{"formula": "WPt5", "sg": "P4/mmm", "case": "at 10 GPa", "xc": "r²SCAN", "lattice constant a [Å]": 2.732, "lattice constant c [Å]": 11.95, "density [g/cm³]": 21.58, "mean distance to the nearest neighbour [Å]": 2.726, "shortest distance from W to its first shell of neighbours [Å]": 2.721, "longest distance from W to its first shell of neighbours [Å]": 2.732}
{"formula": "O", "sg": "P4_2/mnm, No. 136", "case": "at 2 GPa", "xc": "DFT-LDA", "volume [Å³ per atom]": 12.5}
{"formula": "V4Pt5Pd", "sg": "P4/mmm, No. 123", "xc": "MS1", "remark": "doubtful: it includes the strain energy of another functional's geometry", "formation energy [eV per atom]": -0.64}
{"formula": "MnNi6Zn", "sg": "P-6m2, No. 187", "case": "-3.6% axial strain in the [1-100] direction", "xc": "r²SCAN", "magnetic moment [μB per atom]": 0.88}
{"formula": "HAlSO5", "sg": "C2/c", "xc": "r²SCAN", "hole mass (harmonic mean over directions) [m_e]": 2.444}
{"formula": "In3B3N4P2", "sg": "P3m1, No. 156", "xc": "r2SCAN+rVV10", "volume [Å³ per atom]": 12.8}
{"formula": "Ga3Al3P4As2", "sg": "P3m1, No. 156", "xc": "r²SCAN", "elastic constant C13 [GPa]": 39.41, "elastic constant C33 [GPa]": 172.8, "elastic constant C44 [GPa]": 45.48, "Poisson's ratio (Hill average)": 0.244, "Vickers hardness (empirical estimate) [GPa]": 7.791, "longitudinal speed of sound in a polycrystal [km/s]": 6.431}
{"formula": "K2LiYb3S6", "sg": "C2/m", "xc": "HSE12", "remark": "doubtful: a missing or small moment may come from starting with too little spin, or none", "density of states within about 0.4 eV of the Fermi level [states/eV per atom]": 0.482}
{"formula": "LaY2RhPd2Al3", "sg": "Amm2", "case": "+1.5% uniaxial strain along [001]", "xc": "PET-OMat-S (machine-learned potential)", "volume [Å³ per atom]": 20.7}
{"formula": "Ti2CoPd2Si4", "sg": "P-3m1", "case": "+1.6% uniaxial strain along [11-20]", "xc": "PBEsol+DMFT", "calculated band gap [eV]": 0.00}
{"formula": "Al2SbBi", "sg": "P-4m2, No. 115", "case": "in the unit cell of Ga2SbBi", "xc": "HSE", "calculated band gap [eV]": 1.23}
{"formula": "CrPt3", "sg": "P6_3/mmc, No. 194", "xc": "MACE-MPA-0 (machine-learned potential)", "lowest optical phonon at the zone centre (negative if imaginary) [cm⁻¹]": 53.68}
{"formula": "Ti3Nb4N7", "sg": "R-3m, No. 166", "xc": "GGA-PBEsol", "volume [Å³ per atom]": 10.0}
{"formula": "B5AlN4As2", "sg": "R3", "xc": "GFN1-xTB (tight binding)", "elastic Debye temperature [K]": 804.5}
{"formula": "IrRh4", "sg": "I4/m, No. 87", "xc": "vdW-DF3-opt2", "volume [Å³ per atom]": 13.9}
{"formula": "WAg2Co", "sg": "Cmcm, No. 63", "xc": "GGA-PBEsol", "formation energy [eV per atom]": 0.60}
{"formula": "ordered MgSe0.125Te0.875", "sg": "Pmm2, No. 25", "case": "+3% axial strain in the [010] direction", "xc": "r²SCAN", "hole mass (harmonic mean over directions) [m_e]": 0.492, "energy relative to the unstrained cell [meV/atom]": 3.407, "uniaxial stress, positive in tension [GPa]": 1.098}
{"formula": "Au4MnSe4", "sg": "I-42m, No. 121", "xc": "HSE", "density of states within about 0.2 eV of the Fermi level [states/eV per atom]": 0.392, "spin polarisation near the Fermi level [%]": 28.55, "largest spin moment on one atom [μB]": 4.466}
{"formula": "MgZrPd", "sg": "P-62m, No. 189", "xc": "GGA-PBEsol", "formation energy [eV per atom]": -0.44}
{"formula": "CuAuNiSn2", "sg": "P3m1, No. 156", "xc": "GGA-PBEsol", "elastic constant C33 [GPa]": 222.9, "elastic constant C44 [GPa]": 30.93, "Poisson's ratio (Hill average)": 0.357, "longitudinal speed of sound in a polycrystal [km/s]": 3.954, "transverse speed of sound in a polycrystal [km/s]": 1.867, "elastic Debye temperature [K]": 241.6}
{"formula": "Sr2Cr3O5", "sg": "Cmmm", "xc": "r²SCAN", "density of states within about 0.2 eV of the Fermi level [states/eV per atom]": 0.220, "spin polarisation near the Fermi level [%]": 78.44, "largest spin moment on one atom [μB]": 3.551}
{"formula": "ZrV2N", "sg": "Cmmm, No. 65", "xc": "r²SCAN", "lattice constant a [Å]": 4.578, "lattice constant b [Å]": 8.034, "lattice constant c [Å]": 2.912, "density [g/cm³]": 6.424, "mean distance to the nearest neighbour [Å]": 2.072, "shortest distance from Zr to its first shell of neighbours [Å]": 2.289}
{"formula": "Ag2Sn3PbAs6", "sg": "P1, No. 1", "xc": "MACE-MPA-0 (machine-learned potential)", "remark": "without LO-TO splitting", "highest zone-center phonon [cm⁻¹]": 201}
{"formula": "Pb2HgS2Cl2", "sg": "C2/m", "xc": "GGA-PBEsol", "volume [Å³ per atom]": 28.5}